Calculated properties

Calculations on a sheet of orthorhombic PdGeS3 (space group Cmc2_1) (3L) with HSE06 (remark: doubtful: the cell may not be fully relaxed) yield an electron affinity of 4.42 eV.
Calculations on rhombohedral LaNi2In (space group R-3m) with SevenNet-0 (machine-learned potential) yield an elastic stiffness coefficient c44 of 20.81 GPa, a Poisson's ratio νH in the Hill approximation of 0.342, an aggregate compressional wave velocity VP of 3.653 km/s, a transverse sound velocity vt of the polycrystalline aggregate of 1.790 km/s and a Debye temperature (elastic) of 219.6 K.
Calculations on a neutral V_P center (next to 1 Pd and 3 Si) in orthorhombic PdSi2P3 (space group Imm2) (supercell size: 30 atoms, reference: pure elements) with r²SCAN yield an E_form of 3.17 eV.
Calculations on a (100) slab of tetragonal TiVAl2 (space group I4/mmm) (d_slab = 7.7 Å) with r²SCAN yield a surface energy of 1.91 J/m².
With MACE-MPA-0 (machine-learned potential), we obtain for a P_O center (next to 4 Lu) in pyrochlore iridate Lu2Ir2O7 (1-in-28 replacement) a ΔE_sub of 8.56 eV.
Calculations on GdPd2Ga3 (space group P6/mmm) with GGA-PBEsol yield a transverse sound velocity vt of the polycrystalline aggregate of 2.519 km/s and a Debye temperature (elastic) of 324.7 K.
With HSE06, we obtain for a (0001) film of CoPd (approx. thickness: 8 Å, orientation: {111} (parent cubic basis), substitution: Ru for outermost Pd) a calculated E_gap of 0.00 eV.
Calculations on a neutral V_O center in cubic NiTl2OsO6 (space group Fm-3m) (supercell size: 40 atoms, reference: pure elements) with SOGGA (remark: not the ground state; doubtful: it includes the strain energy of another functional's geometry) yield an E_form of 1.66 eV.
Calculations on hexagonal CaIr2Al9 (space group P6/mmm) with GGA-PBEsol yield an E_f of -0.49 eV per atom.
Calculations on a (001) slab of monoclinic BaTeSe2 (space group C2/c) (d_slab = 10.8 Å) with GGA-PBEsol yield an average nearest-neighbor distance ⟨dNN⟩ of 2.732 Å, a geometric slab thickness excluding atomic radii of 10.16 Å and a shortest nearest-neighbor distance of 2.538 Å.
With HSE06, we obtain for a Ge_Sb center in trigonal PtSbSe (space group P3m1) (1-in-9 replacement) an electronic density of states near the Fermi level (within about 0.4 eV) of 0.331 states/eV per atom.
With r²SCAN+rVV10, we obtain for a Mo_Ti center in tetragonal TiRu3RhAl3 (space group P4mm) (1-in-4 replacement) (remark: doubtful: it includes the strain energy of another functional's geometry) a ΔE_sub of 2.07 eV.
Calculations on a (100) slab of tetragonal Rb4IrO4 (space group I4/m) (d_slab = 16.3 Å) with HSE06 (remark: not the ground state) yield an electron affinity of 1.03 eV.
Calculations on a (11-20) slab of rhombohedral Sr2CuSi (space group R3m) (d_slab = 10.4 Å) with HSE06 yield a vacuum work function of 2.84 eV.
Calculations on tetragonal YRu2Ga2B (space group P4/mmm) with optB88-vdW yield an electronic density of states near the Fermi level (within about 0.4 eV) of 0.370 states/eV per atom.
With MACE-MPA-0 (machine-learned potential), we obtain for monoclinic Ga4BNP4 (space group Cm) a VRH shear modulus G of 42.37 GPa, a VRH Young's modulus of 108.9 GPa, a Poisson's ratio νH in the Hill approximation of 0.285, an aggregate compressional wave velocity VP of 5.797 km/s, a transverse sound velocity vt of the polycrystalline aggregate of 3.179 km/s and a Debye temperature (elastic) of 410.9 K.
With GGA-PBEsol, we obtain for orthorhombic SrCaCuN (space group Cmcm) a VRH shear modulus G of 29.84 GPa, a VRH Young's modulus of 74.35 GPa, a Poisson's ratio νH in the Hill approximation of 0.246, an aggregate compressional wave velocity VP of 4.633 km/s, a transverse sound velocity vt of the polycrystalline aggregate of 2.690 km/s and a Debye temperature (elastic) of 323.9 K.
Calculations on a (010) slab of monoclinic Ba2MnB2O6 (space group C2/m) (d_slab = 8.0 Å) with HSE06 (remark: not the ground state) yield an ionization potential of 5.32 eV.
Calculations on K8Na3LiP4 (space group Imm2) with r²SCAN yield a calculated E_gap of 0.86 eV.
With r²SCAN+D3(BJ), we obtain for a sheet of InGeTe3 (space group R-3) (1 layer) a cleavage energy of 0.28 J/m².
Calculations on a Rh_Cu center in triclinic copper tungstate (space group P-1) (1-in-4 replacement) with GGA-PBEsol (remark: not the ground state) yield an electronic density of states near the Fermi level (within about 0.4 eV) of 0.355 states/eV per atom, a spin polarization P close to the Fermi level of -59.58 %, a net μ_spin per cell of 2 Bohr magnetons and a highest spin moment of any atom of 0.492 Bohr magnetons.
With HISS, we obtain for a (010) slab of monoclinic ordered Cd0.75Zn0.25S0.75Te0.25 (space group Cm) (d_slab = 6.2 Å) a calculated direct gap Eg,dir of 3.228 eV.
With GGA-PBEsol, we obtain for a S_O center in delafossite copper aluminum oxide (space group R-3m) (1-in-14 replacement) a calculated largest spacing between adjacent energy levels near the Fermi level of 1.836 eV and a calculated energy gap between occupied and unoccupied states of 1.836 eV.
With HSE06, we obtain for a C_N center (next to 1 Y and 5 Zr) in tetragonal YZr2N3 (space group I4/mmm) (1-in-15 replacement) a ΔE_sub of 1.36 eV.